{"compound": "orthorhombic SiNCl", "space_group": "Pca2_1", "method": "HSE06", "computed band gap [eV]": 7.0}
{"compound": "monoclinic NbVO4", "space_group": "P2_1/c", "method": "r²SCAN+U", "computed least direct gap [eV]": 1.28}
{"compound": "tetragonal Li2EuSiSe4", "space_group": "I-42m", "system": "(101) slab", "method": "r2SCAN", "surface energy [J/m2]": 0.5}
{"compound": "orthorhombic MgCd2O3", "space_group": "Cmcm", "method": "DD-r²SCANH with spin-orbit coupling", "computed band gap [eV]": 2.5}
{"compound": "monoclinic Cu2GeSeS2", "space_group": "Cc", "method": "an independent-particle absorption spectrum (r²SCAN+rVV10, shifted to HSE06's gap)", "computed height of the onset of absorption above the band gap [eV]": 0.04, "birefringence at 589 nm": 0.302, "refractive index at 589 nm": 3.71}
{"compound": "CdSnGeAsP", "space_group": "P1", "method": "r2SCAN", "bulk modulus [GPa]": 60}
{"compound": "triclinic CsSb2S4", "space_group": "P-1", "system": "(10-1) slab", "method": "r²SCAN+rVV10", "surface energy [J/m2]": 0.2}
{"compound": "chalcopyrite cadmium tin arsenide", "system": "(102) slab", "method": "r²SCAN+rVV10", "surface energy [J/m2]": 0.7}
{"compound": "orthorhombic SrHF3", "space_group": "Pnma", "method": "r²SCAN+rVV10", "computed band gap [eV]": 8.3}
{"compound": "rutile tin dioxide", "lab value": "electronic permittivity = 4 (rutile, directional average)", "method": "r²SCANh", "electronic permittivity": 3.89, "lowest optical vibration at Γ [cm⁻¹]": 125, "highest vibration at Γ, with the longitudinal shift [cm⁻¹]": 782}
{"compound": "tetragonal ScHfSn", "space_group": "P4/nmm", "method": "r2SCAN", "root-mean-square Fermi velocity [10⁵ m/s]": 3.75, "plasma frequency along a [eV]": 3.26, "plasma frequency along b [eV]": 3.26, "plasma frequency along c [eV]": 1.62}
{"compound": "Bi2O2(TeO3)", "space_group": "Aem2", "method": "r²SCANh", "formation energy [eV/atom]": -1.2}
{"compound": "Sc3GaS", "space_group": "Cmcm", "method": "r2SCAN", "formation energy [eV/atom]": -1.2}
{"compound": "orthorhombic Cu2CdSiTe2Se2", "space_group": "Fmm2", "method": "r²SCAN+rVV10", "shear modulus [GPa]": 24, "Young's modulus [GPa]": 64}
{"compound": "stannite Cu2CdSiTe4", "method": "Boltzmann equation in r²SCAN", "share of the lattice thermal conductivity that is tunnelling between modes at 300 K by the Boltzmann equation in r2SCAN [%]": 1.96, "ratio of the best direction's lattice thermal conductivity to the worst's at 300 K by the Boltzmann equation in r2SCAN": 1.28, "lattice thermal conductivity in r2SCAN at 300 K in the worst direction [W/(m K)]": 4.12, "mean width of the phonons, as a share of their frequency, at 300 K by the Boltzmann equation in r2SCAN [%]": 1.50, "mean lattice thermal conductivity at 300 K by the Boltzmann equation in r2SCAN [W/(m K)]": 4.89}
{"compound": "chalcopyrite-type CuPN2", "method": "PBEsol, with the gap widened to HSE06's", "electronic permittivity with the gap widened to HSE06's": 5.7, "static permittivity with the gap widened to HSE06's": 10.1}
{"compound": "Mg2SeS", "space_group": "P-4m2", "method": "Kwant, on bands from HSE06 with spin-orbit coupling", "remark": "or more", "tunnelling resistance at zero bias [log₁₀ of Ω cm²]": 5}
{"compound": "rhombohedral lithium nitrate", "space_group": "R-3c", "method": "r²SCANh", "volume [Å³/atom]": 9}
{"compound": "Ti4O", "space_group": "Pmmm", "method": "linear response in r²SCAN", "electron-phonon coupling λ": 0.38}
{"compound": "monoclinic SnNbO4", "space_group": "Cm", "method": "r2SCAN", "density [g/cm³]": 5.76, "energy above competing phases [meV/atom]": 103, "cohesive energy [eV/atom]": 5.81}
{"compound": "tetragonal BaCuTeF", "space_group": "P4/nmm", "system": "(114) slab", "method": "r2SCAN", "surface energy [J/m2]": 0.5}
{"compound": "trigonal AlSiSe3", "space_group": "P-31m", "method": "r2SCAN", "shear modulus [GPa]": 16, "Young's modulus [GPa]": 41}
{"compound": "monoclinic Ca2MnTiO6", "space_group": "P2_1/c", "method": "Boltzmann equation in r²SCAN+U", "share of the lattice thermal conductivity that is tunnelling between modes at 300 K by the Boltzmann equation in r2SCAN+U [%]": 12.50, "mean width of the phonons, as a share of their frequency, in r2SCAN+U at 300 K [%]": 2.0}
{"compound": "HfNb2Mo", "space_group": "Immm", "method": "r²SCAN+rVV10", "volume [Å³/atom]": 18}